Formula & Symmetry & Case & Method & Remark & Formation energy [eV] \\
\hline
orthorhombic La₂ZrO₅ & Cmcm & neutral Li in an interstitial position, 32-atom supercell, referenced to the pure elements & DFT (r2SCAN) & - & 0.3 \\
Ir7Pt & Fm-3m & neutral Ir vacancy (next to 10 Ir and 2 Pt), 32-atom cell, Ir-rich & hybrid DFT (HSE06) & doubtful: it includes the strain energy of another functional's geometry & 1.4 \\
tetragonal Mo₂CrPtN & P4/mmm & neutral N monovacancy, 30-atom supercell, referenced to the pure elements & DFT (r2SCAN) & doubtful & 1.4 \\
orthorhombic CaFeGaO₄ & Cmcm & neutral Li in an interstitial position, 28-atom supercell, referenced to the pure elements & r2SCAN+rVV10 & doubtful: it includes the strain energy of another functional's geometry & -0.8 \\
hexagonal Ti₆VSb₂ & P6̄2m & neutral Ti monovacancy (13-fold site), 27-atom supercell, referenced to the pure elements & r2SCAN+SOC & doubtful: it includes the strain energy of another functional's geometry & 2.2 \\
In3PAs2 & P21 & neutral In vacancy (site 2 of 3), 24-atom cell, from the pure elements & DFT-LDA & doubtful: it includes the strain energy of another functional's geometry & 3.9 \\
rhombohedral CsK₂InCl₆ & R3 & neutral K-on-Cs antisite, 40-atom supercell, referenced to the pure elements & DFT (r2SCAN) & - & 0.1 \\
monoclinic In₆GaP₅As₂ & Cm & neutral As-on-P antisite (site 4 of 5), 42-atom supercell, referenced to the pure elements & hybrid DFT (HSE06) & doubtful: it includes the strain energy of another functional's geometry & 0.0 \\
Cu3AsTe4 & I-42m & neutral As vacancy, 32-atom cell, from the pure elements & DFT (PBEsol) & - & 1.1 \\
monoclinic Mg₂Cd₃ZnSe₆ & Cm & neutral Mg monovacancy (site 1 of 2), 36-atom supercell, referenced to the pure elements & PET-OMat-S (machine-learned potential) & - & 4.3 \\
rhombohedral Na₂AgSbCl₆ & R3 & neutral Sb monovacancy, 40-atom supercell, referenced to the pure elements & mBEEF & doubtful: it includes the strain energy of another functional's geometry & 3.8 \\
orthorhombic Pd₃Cu₅ & Cmmm & neutral Pd monovacancy (next to 10 Cu and 2 Pd), 32-site supercell, μ_Cu at the Cu-rich limit & DFT (r2SCAN) & - & 1.3 \\
monoclinic In₂Ga₃PSb₄ & Cm & neutral Ga monovacancy (next to 3 P and 1 Sb), 30-atom supercell, referenced to the pure elements & DFT (r2SCAN) & doubtful & 2.6 \\
orthorhombic Sr₂AuGe₃ & Fmmm & neutral Sr monovacancy (next to 4 Au and 8 Ge), 24-atom supercell, referenced to the pure elements & r2SCAN+SOC & doubtful: it includes the strain energy of another functional's geometry & 3.4 \\
orthorhombic Fr₄AuCl₃ & Cmmm & neutral interstitial Fr, 32-atom supercell, referenced to the pure elements & DFT (r2SCAN) & - & 1.5 \\
trigonal In₂GaAl₃As₆ & P31m & neutral In-on-Al antisite, 36-atom supercell, referenced to the pure elements & OFR2 & doubtful: it includes the strain energy of another functional's geometry & 0.4 \\